r²SCAN, initial state alone run on ScHf7Pt8Ge8 (space group F-43m), element: Pt finished: mean initial-state estimate of the Pt 4f7/2 binding energy = 71.34 eV, range of the initial-state estimates of Pt 4f7/2 over the sites = 0.12 eV